Formula & Space group & Case & Functional & Remark & Result & measured \\
\hline
InGaPSb & Pmm2 & +2.4% biaxial strain in the (100) plane, other dimensions held & PBE & without LO-TO splitting & maximum zone-center phonon frequency (no LO-TO splitting) 274 cm-1 & - \\
magnesium cadmium zinc arsenide Mg$_{4}$CdZnAs$_{4}$ & Pm, #6 & - & MACE-MPA-0 (machine-learned potential) & - & enthalpy of formation -0.44 eV per atom & - \\
vanadium ruthenium oxide VRuO$_{4}$ & Cmmm, #65 & - & PBEsol & - & volume per atom 10.0 Å³/atom & - \\
ordered Sn$_{1.5}$Ge$_{0.5}$C & P3m1, #156 & - & PET-OMat-S (machine-learned potential) & doubtful: it includes the strain energy of another functional's geometry & enthalpy of formation 0.72 eV per atom & - \\
ZnSiN2 & R3m & - & PBE & without LO-TO splitting & maximum zone-center phonon frequency (no LO-TO splitting) 985 cm-1 & - \\
platinum silicide Pt$_{6}$Si$_{5}$ & P2$_{1}$/m, #11 & -1% axial strain in the [010] direction & r2SCAN & - & volume per atom 15.3 Å³/atom & - \\
In5N2P3 & Imm2 & - & PBEsol & - & volume per atom 20.8 Å³/atom & - \\
GaAlN2 & P3m1 & +2.4% biaxial strain in the (0001) plane, other dimensions held & HSE06@PBE & - & calculated minimum vertical band gap 3.758 eV & - \\
MnBC & P-6m2, #187 & - & PBEsol & - & N(E) within ~0.2 eV of E$_{F}$ 0.309 states/eV per atom; avg. Fermi velocity v$_{F}$ 4.739 10⁵ m/s; spin polarization near E$_{F}$ -41.43 %; largest single-site spin moment (m$_{max}$) 3.287 μB & - \\
LuFe6Ge3Si3 & P-6m2 & no spin & r2SCAN & doubtful: it includes the strain energy of another functional's geometry & energy difference E − E(FM start) 461.7 meV per Fe atom & - \\
Sr2NbSnO6 & I4/m & - & PBE & - & N(E) within ~0.2 eV of E$_{F}$ 0.184 states/eV per atom & - \\
copper silicide CuSi$_{2}$ & I4/mcm, #140 & - & PBEsol & - & volume per atom 13.5 Å³/atom & - \\
magnesium manganese fluoride MgMnF$_{4}$ & Cmmm, #65 & +3% axial strain in the [010] direction & PBE & - & volume per atom 12.8 Å³/atom & - \\
MoSeTe & - & nanosheet, ε$_{biax}$ = +2% in plane & r2SCAN & doubtful & electron affinity (EA) 4.48 eV & - \\
barium bismuth telluride BaBi$_{2}$Te$_{4}$ & - & nanosheet & PBEsol+SOC & - & calculated E$_{gap}$ 0.52 eV & - \\
niobium aluminum antimonide Nb$_{6}$AlSb & Pm-3, #200 & - & PET-OMAD-S (machine-learned potential) & - & enthalpy of formation -0.26 eV per atom & - \\
scandium indium gallium nitride ScIn$_{2}$GaN$_{4}$ & Cm, #8 & -1.5% equibiaxial strain in (001) & LDA & - & conduction-band effective mass 0.16 m_e & - \\
SnGeSi$_{2}$O$_{8}$ & Pmmm, #47 & +2.4% axial strain in the [010] direction & rSCAN & - & hole conductivity effective mass (directional harmonic mean) 1.476 m_e; ΔE vs. the undeformed cell 7.643 meV per atom; uniaxial stress σ (positive in tension) 11.08 GPa & - \\
calcium titanium oxide Ca$_{6}$TiO$_{8}$ & Fm-3m, #225 & - & SevenNet-0 (machine-learned potential) & - & volume per atom 14.3 Å³/atom & - \\
WTeMo2O12 & Cm & -0.5% biaxial strain in the (001) plane & PBEsol & - & conduction-band effective mass 0.64 m_e & - \\
germanium monophosphide & - & nanosheet & SCAN & - & electron affinity (EA) 3.98 eV & - \\
Ge$_{2}$SbTe$_{2}$I$_{3}$ & Cmcm, #63 & - & r2SCAN+rVV10 & - & calculated E$_{gap}$ 0.00 eV & - \\
rock-salt barium monoselenide & - & - & PBE+D3(BJ) & - & calculated minimum vertical band gap 2.137 eV & smallest direct gap = 3.66 eV (NaCl structure, 2 K, at X) \\
ordered CdSe$_{0.5}$Te$_{0.5}$ & R3m, #160 & - & PBEsol & - & enthalpy of formation -0.46 eV per atom & - \\
ordered In$_{0.6}$Ga$_{0.4}$N & C2/m, #12 & - & PET-MAD-S 1.6 (machine-learned potential) & - & bulk elastic modulus 206 GPa & - \\
palladous bromide & R-3m, #166 & - & HSE06 & - & calculated E$_{gap}$ 0.00 eV & - \\
TaNb2V3N6 & Pm & -2% uniaxial strain along [010] & PBE & - & N(E) within ~0.4 eV of E$_{F}$ 0.165 states/eV per atom & - \\
Al$_{2}$NP & P3m1, #156 & -2% equibiaxial strain in (11-20) & PET-OMAD-S (machine-learned potential) & - & ΔE vs. the undeformed cell 8.229 meV per atom; half-trace of the in-plane stress tensor (compression negative) -4.502 GPa & - \\
barium silver zirconium telluride BaAg$_{2}$ZrTe$_{4}$ & Cmm2, #35 & +0.5% axial strain in the [010] direction & AM05 & - & calculated E$_{gap}$ 1.32 eV & - \\
intermetallic AgAu$_{2}$Sn & F-43m, #216 & - & RPBE & without LO-TO splitting & maximum zone-center phonon frequency (no LO-TO splitting) 118 cm-1 & - \\
intermetallic PbSn & R-3m, #166 & -1.5% equibiaxial strain in (10-10) & MACE-MPA-0 (machine-learned potential) & - & ΔE vs. the undeformed cell 2.082 meV per atom; half-trace of the in-plane stress tensor (compression negative) -0.732 GPa & - \\
intermetallic Mn$_{2}$AuZn & P4/mmm, #123 & - & LDA & - & volume per atom 13.7 Å³/atom & - \\